First-principles data

HSE06 run on NaIBr3 (001) surface (P-1), t_film = 16.1 Å finished: ionization potential = 7.3 eV
r2SCAN run on Cs2MoOCl5 (100) surface (I4mm), t_film = 7.2 Å finished: ionization potential = 6.0 eV
HISS run on CuAsSe2, film, in (100) orientation,, ~8 Å thick, indexed on the ordered crystal's axes, outermost As replaced by P finished: ionization potential = 5.9 eV
optB88-vdW run on BaAgSeF (100) surface (P4/nmm), t_film = 8.6 Å finished: ionization potential = 4.0 eV
r2SCAN run on CuGeNO (010) surface (Pmc2_1), t_film = 6.7 Å finished: ionization potential = 5.5 eV
LDA run on YSc4N5 (100) surface (I4/m), t_film = 10.8 Å finished: ionization potential = 3.9 eV
HSE12s run on K2CdSiTe4, (100) film, about 13 Å thick (on the ordered crystal's own axes), with Se for the outermost Te finished: ionization potential = 5.8 eV
r2SCAN run on LuBiO3 (100) surface (Pnma), t_film = 9.1 Å finished: ionization potential = 5.7 eV
r2SCAN+rVV10 run on In2GaAlS6 (110) surface (C2/c), t_film = 8.3 Å finished: ionization potential = 6.4 eV
r2SCAN run on AsS2, neutral missing sulfur atom (V_S) (next to 2 As) in a sheet, periodic cell with 30 atoms (remark: doubtful) finished: ionization potential = 5.7 eV
N12 run on Ba2GeO2S2 (010) surface (P2_1/m), t_film = 9.2 Å finished: ionization potential = 5.5 eV
HSE06 run on AuCoF6, cobalt-site nickel (Ni_Co) in a sheet, 1-in-4 replacement finished: ionization potential = 10.3 eV
PBEsol run on ordered Sn0.4Ge0.2Si0.4 (110) surface (C2/m), film thickness: 8.2 Å, termination: H finished: ionization potential = 4.8 eV
HSE06 run on ordered TlBr0.8I0.2 (100) surface (C2/m), t_film = 20.3 Å finished: ionization potential = 5.8 eV
PBEsol run on Zn5S2SeTe2 (11-20) surface (R3m), t_film = 8.1 Å finished: ionization potential = 5.5 eV
HSE06 run on molybdenum(VI) nitride trichloride (P-1), two-dimensional crystal, 1-layer finished: ionization potential = 8.6 eV